Q: What does DFT-PBEsol give for Ba2ZrPbO6 (P4/mmm) (uniaxial strain ε = -1% along [110])?
A: The mean transverse normal strain is 0.270 %.

Q: What does DFT-PBEsol give for InGa4AlN6 (P3m1) (uniaxial strain ε = -3% along [0001])?
A: The mean transverse normal strain is 0.720 %.